First-principles data

With PBE0-D3(BJ)/SMD//B3LYP-D4, we obtain for the aqueous cleavage of the Si-Si bond of Si(SiH3)F2-SiH3 (a cluster model of silicon) by OH⁻ (4 further explicit waters, etchant at 1 mol/L, associative path) (remark: this method missed its lab check) a Gibbs energy change ΔG for forming the prereaction complex from the separated reactants at 25 °C of 28.2 kJ mol⁻¹, a Gibbs free energy of the first transition state (Si-O bond formation and 2 H transfers) relative to the separated reactants at 25 °C of 24.8 kJ mol⁻¹, a Gibbs free energy of the intermediate (adduct) relative to the separated reactants at 25 °C of -46.8 kJ mol⁻¹, a G_TS2 − ΣG(isolated reactants) at 25 °C (cleavage of the Si–Si bond and transfer of H) of -4.7 kJ mol⁻¹ and a G(product complex) − G(separated reactants) at 25 °C of -141.8 kJ mol⁻¹.

With PW6B95-D3(BJ)//ωB97X-D3(BJ), we obtain for the product complex of the gas-phase ligand exchange Nb((CH3)3CN)(N(CH3)2)3 + SiH(CH3)3 → NbH((CH3)3CN)(N(CH3)2)2 + Si(CH3)3(N(CH3)2) (singlet) (remark: not checked against measurements) an enthalpy relative to the separated reactants at 298 K of -2.0 kJ mol⁻¹.

Calculations on an O vacancy with added NH near the interface of orthorhombic Hf0.5Zr0.5O2(100) on amorphous SiO2 (0.3 Å into the orthorhombic Hf0.5Zr0.5O2 from interface 1) with HISS (remark: one site in one model; a nearby site is lower; a lower state of another sort isn't counted; includes a wider rearrangement of the stack; its depth differs with its charge; not checked against measurements) yield a binding energy of NH at the defect relative to a free NH radical (positive if bound), same charge +2 before and after of 1.74 eV.

Calculations on indium diffusing by the vacancy mechanism in cubic rhodium aluminide in Pm-3m (on Rh's site, paired with a vacancy of Rh) with r²SCAN (remark: not checked against measurements; may not be converged with the cell's size) yield a solute–vacancy binding energy (positive = attractive) of 0.29 eV.

With r²SCAN, we obtain for V_Si near the interface of SiO2 on strain-relaxed Si0.5Ge0.5(001) (4.9 Å into the Si0.5Ge0.5 from interface 2, at a site bonded to 2 Ge + 2 Si, Fermi level at the VBM of Si0.5Ge0.5, against Si) (remark: one site in one model; not converged with the cell's size; not checked against measurements) a defect formation energy in charge state +1 of 3.04 eV.

With HSE06 on r2SCAN geometries, we obtain for an O atom (bonded to 2 In, 1 Ga and 1 Zn; 2.73 Å from the defect) at an O vacancy (charge +2; the missing O was bonded to 3 In; nearest metals In at 2.4 Å, In at 2.5 Å, In at 3.0 Å, Zn at 3.1 Å and In at 3.2 Å) in amorphous In-Ga-Zn oxide (In:Ga:Zn = 3:1:1) (remark: such values missed their lab check; a learned potential made the glass) a C_Q (e²qQ/h) of ¹⁷O of 2.72 MHz.

With RPBE//r2SCAN+rVV10, we obtain for the removal of one surface atom as H2O(g) on originally bare (1-102) face of alpha-Al2O3 after uptake of 6.6 HF molecules per square nanometer (1.22 nm² cell) (remark: not checked against measurements; an upper bound) a minimum removal energy over the sites sampled, any ligands coming from the surface of 1.80 eV.

Calculations on an O atom (bonded to 4 In; 3.80 Å from the defect) at two interstitial H from a split H2 (charge 0; as one H on metal and a hydroxyl; the metals nearest to either H are In at 1.9 Å, In at 2.0 Å, In at 2.5 Å, In at 2.6 Å and In at 2.7 Å) in amorphous mixed oxide of indium, gallium and zinc in the atomic proportions 10:1:1 with LAK on r2SCAN geometries (remark: such values missed their lab check; a learned potential made the glass) yield a C_Q (e²qQ/h) of ¹⁷O of -1.87 MHz.

Calculations on a Sb atom (in C3H9ClSbSeSi; bonded to Cl and Se, and to O of the surface) of the adsorbed product of the step O-SbCl2* + Se(SiMe3)2 → O-SbCl(Se(SiMe3))* + SiMe3Cl (earlier: SbCl3 binds at O-H and loses Cl as HCl) on α-cristobalite SiO2(101) slab with single (Q3) silanols at a coverage of 4.9 nm⁻² (coverage 0.61 per nm²) with r2SCAN ΔSCF on r2SCAN+rVV10 geometries (remark: its lab check passed, but had no case like this; its calibration, in a metal, may not carry over; the product may have lower forms; less sure, as electrons probably drifted into a level that the hole pulls down) yield an EB(Sb 3d5/2) (adsorbate-free surface E_vac = 0, calibrated to one experimental line) of 535.97 eV.

With rev-vdW-DF2, we obtain for the reaction Al(CH3CH(CH2)CH3)(Me-amd)* → Al(Me-amd)* + CH3CH(CH2)CH3* on Al-terminated NiAl(100) (Me-amd: N,N'-dimethylacetamidinate) (remark: this method puts whole depositions too far uphill) a reaction energy with each species adsorbed separately of -0.04 eV.

With LAK on r2SCAN geometries, we obtain for Ge (Fd-3m) with V on 3.12% of the Ge sites (1.4×10²¹ cm⁻³) (periodic array of neutral dopants, at the undoped r2SCAN lattice, no spin-orbit coupling, conduction band edge taken at L) (remark: the same calculation in HSE06 missed its lab check; the mass is rough, as the band is strongly mixed) a free-hole optical mass m_opt of 0.488 m_e and a bare free-carrier plasmon energy of 1.96 eV.

With PBEsol ΔSCF on r2SCAN+rVV10 geometries, we obtain for a Si atom (in Cl2Si; bonded to 2 Cl, and to 2 O of the surface) of reacted SiCl4 (split into Cl2Si (on O) and 2 × Cl (on Ga)) on bare β-Ga2O3(010) (coverage 0.73 per nm²) (remark: not checked against measurements; the surface is metastable, as it has a lower form; other products may be lower) an EB(Si 2p3/2) − EB(Si 2p3/2 of Si bonded to 4 Cl in gas-phase SiCl4) of -1.51 eV.

With rev-vdW-DF2, we obtain for the band of the symmetric B-Cl stretch of Cl bonded to B (mixed with the Si-B stretch of B bonded to two Cl and Si; motion of the slab's own bonds; the lower in wavenumber of 2 such; one mode per cell) at the reacting site after the step Si-H* + BCl3 → Si-BCl2* + HCl on H/Si(100)-(2×1) at 1 ML coverage (one H on each dimerized Si) (1.2 nm² cell) (remark: the product may have lower forms) an avg. bond length (stretching bonds) of 1.758 Å.

With HSE, we obtain for a missing oxygen atom neighboring substitutional carbon on the oxygen site in m-hafnia (on the O site with 4 Hf neighbours at a mean 2.20 Å and the O site with 3 Hf neighbours at a mean 2.08 Å, net spin 0 μB at charge 0 and 1 μB at charge -1) (remark: such values missed their lab check) a reorganization energy in charge state 0, from the optimized geometry of charge state -1 of 1.08 eV, a Huang–Rhys factor on the q = 0 potential energy surface, starting from the q = -1 structure of 36, an energy of the effective phonon mode at charge 0, 1D configuration coordinate for the 0/-1 transition of 25 meV, a reorganization energy in charge state -1, from the optimized geometry of charge state 0 of 1.02 eV, a Huang–Rhys factor on the q = -1 potential energy surface, starting from the q = 0 structure of 34 and an energy of the effective phonon mode at charge -1, 1D configuration coordinate for the 0/-1 transition of 24 meV.

With HSE06 on r2SCAN+rVV10 geometries, we obtain for wurtzite AlN with Mg on 12.5% of the cation sites and Zr on 12.5% of the cation sites, with the dopants filling whole columns along c (stress-free, Al36Mg6Zr6N48 cell, uniform polarization reversal through the layered hexagonal structure) a theoretical band gap (at the transition state) of 3.04 eV.

With r²SCAN, we obtain for molybdenum at the Σ9 (221)[1-10] symmetric tilt grain boundary in fcc iridium (substituting on the most open Ir site, one solute atom per 0.89 nm²) (remark: this method missed its lab check) a segregation energy ΔE_seg from a bulk Ir substitutional site (negative if bound) of 0.09 eV.

Calculations on an In atom (neighbours O at 2.09, 2.11, 2.16, 2.18, 2.22 and 2.29 Å; nearest metal Ga at 2.88 Å; 4.66 Å from the defect) at an O vacancy with one H 2.5 Å away (charge 0; as H on metal; the missing O was bonded to 1 In and 3 Ga; the metals nearest to the vacant site are Ga at 1.8 Å, Ga at 2.0 Å, Ga at 2.3 Å, In at 2.6 Å and Ga at 3.2 Å) in amorphous In-Ga-O with In:Ga = 1:2 with HSE06 on r2SCAN geometries (remark: not checked against measurements; a learned potential made the glass; this method's Ga and In couplings were 30 to 70% too small in two measured radicals; the isotropic part lacks core polarization; this form is never the stable one in HSE06) yield a ¹¹⁵In isotropic hyperfine coupling constant of 53.2 MHz, a smallest-magnitude principal value of the ¹¹⁵In hyperfine tensor of 52.1 MHz, a ¹¹⁵In HFCC (intermediate-magnitude principal component) of 52.3 MHz and a ¹¹⁵In HFCC (largest-magnitude principal component) of 55.3 MHz.

Calculations on the band of the antisymmetric deformation of CH3 bonded to Si (6 modes per cell) at the reacting site after the step O-H* + SiMe3(NMe2) → O-SiMe3* + HNMe2 on OH/NH-terminated β-Si3N4(0001) (6.0 OH nm⁻², 6.0 NH nm⁻²) (1.5 nm² cell) with r2SCAN+rVV10 (remark: such values missed their lab check in r2SCAN+rVV10; the product may have lower forms) yield an ω_harm (lowest mode of the band) of 1438 1/cm, an upper end of the band's harmonic frequency range of 1464 1/cm, a harmonic frequency (E ⊥ surface) of 1463 1/cm and a harmonic vibrational wavenumber for polarisation in the surface plane of 1447 1/cm.

Calculations on the reaction Sc(MeCp)3* → Sc(MeCp)2* + (MeCp)* on Al/Sc-terminated Al3Sc(111) precovered with 3.4 C2H5 per nm² (2.03 nm² cell) with r2SCAN+rVV10//rev-vdW-DF2 (remark: the same calculation in rev-vdW-DF2 missed its lab check on clean surfaces' barriers; the barrier may be too high, as the path starts above the reactants' lowest state; only an estimate, as no saddle converged) yield a transition-state energy referenced to the vapor-phase reactant of 0.66 eV.

Calculations on substitutional cobalt on the lithium site in ferroelectric lithium tantalate with HSE (remark: this method missed its lab check on levels) yield a zero-phonon transition energy for electron capture by the q = +2 defect of 3.52 eV, a Franck-Condon shift dFC for capture of an electron by a center of charge +2 of 1.16 eV, a mean phonon energy ħω for electron capture at q = +2 of 72 meV, a lower limit of the Huang-Rhys parameter for electron capture at q = +2 of 16.2, a classical activation energy for non-radiative electron capture by a centre of charge +2 of 1.20 eV and a luminescence peak if a centre of charge +2 captures an electron radiatively of 2.36 eV.

Calculations on substitutional platinum on the aluminum site in cubic ordered In0.75Al0.25As in P-43m (an ordered alloy) with G0W0 from r2SCAN + r2SCAN+rVV10 relaxation energies (remark: spin-orbit coupling matters here, and is left out; less sure for a partly filled d or f shell; a lower state may be missing; not converged with the cell's size; not checked against measurements) yield a transition level ε(+/0) measured from the VBM of 0.42 eV and a transition level ε(0/−) measured from the VBM of 0.90 eV.

With r2SCAN+rVV10, we obtain for PH3 adsorbed on the clean Ni(100) surface (coverage 1.04 per nm², intact) (remark: at best metastable, as a reacted form is lower in r2SCAN+rVV10) a net Bader charge of the adsorbate of 0.13 e, a change in work function on adsorption (ΔΦ) of -0.65 eV and an absolute value of the Hirshfeld magnetic moment on the adsorbate of 0.04 μB.

With optB88-vdW//rev-vdW-DF2, we obtain for Ru(cymene)(tmm) adsorbed on Ru(0001) precovered with 7.5 CO per nm² (1.59 nm² cell, cymene: p-cymene, tmm: trimethylenemethane) (remark: the same calculation in rev-vdW-DF2 missed its lab check on clean surfaces) an adsorption energy (negative values indicate binding) of -1.84 eV and a coverage-induced change in adsorption energy from the clean surface (positive if weaker) of -0.10 eV.

Calculations on the band of the Mo-F stretch of F bonded to Al and Mo (the 2nd highest in wavenumber of 3 such; one mode per cell) at the reacting site after the step MoF6 → MoF5* + F* on clean Al(111) surface (1.1 nm² cell) with GGA-PBEsol (remark: not checked against measurements; the product may have lower forms) yield an IR intensity per cell with the field normal to the surface of 0.1 km/mol.